Simulation summary

Compound & Space group & Functional & Remark & net magnetic moment μ [μB/atom] \\
\hline
Mo$_{15}$VY$_{16}$O$_{48}$ & P$\bar{1}$ & r²SCAN+U & - & 0.01 \\
Ag$_{2}$SrGeSe$_{4}$ & I$\bar{4}$ & r2SCAN & - & 0.00 \\
ReZr$_{4}$Ca$_{7}$O$_{16}$ & P1 & r2SCAN & the magnetic order is undecided & 0.11 \\
GaAlAsP & I212121 & HSE06 & - & 0.00 \\
GaNi$_{8}$Tl$_{7}$Na$_{8}$F$_{48}$ & P312 & HSE06 & the magnetic order is undecided & 0.00 \\
SiSeS & P2$_{1}$/c & r²SCAN+D4 & - & 0.00 \\
CeNi4Al & Cmmm & r2SCAN & the magnetic order is undecided & 0.06 \\
Rb5TlSe4 & P21/m & r²SCAN+rVV10 & - & 0.00 \\
Zn$_{7}$CaO$_{8}$ & Cm & HSE06 & - & 0.00 \\
Y$_{4}$C$_{5}$ & P2/m & r2SCAN & - & 0.00 \\
Ir$_{2}$CaP$_{2}$ & P3$_{2}$21 & r2SCAN & - & 0.00 \\
MgCN2 & I-42d & r2SCAN & - & 0.00 \\
Ga$_{7}$AuCu$_{8}$O$_{16}$ & P1 & r2SCAN & - & 0.06 \\
iodyl disulfate & P2$_{1}$/c & r²SCAN+rVV10 & - & 0.00 \\
chalcopyrite BeSiAs2 & I-42d & r²SCAN+rVV10 & - & 0.00 \\
Cu$_{3}$SI & P2$_{1}$ & r²SCAN+rVV10 & - & 0.00 \\
Cd4B6O13 & I-43m & r2SCAN & - & 0.00 \\
Zr7Ta8GaC16 & P-1 & r2SCAN & - & 0.00 \\
RhCeAsN & P4/nmm & r2SCAN & - & 0.00 \\
Ag$_{3}$Pd$_{6}$Sb & P2$_{1}$/m & r2SCAN & - & 0.00 \\
La$_{2}$NCl & R$\bar{3}$m & r2SCAN & - & 0.00 \\
CuYO$_{3}$ & Pnma & r2SCAN & - & 0.00 \\
strontium trisulfide & Aea2 & r2SCAN & - & 0.00 \\
Al$_{3}$Ag$_{8}$La$_{3}$ & C2/m & r2SCAN & - & 0.00 \\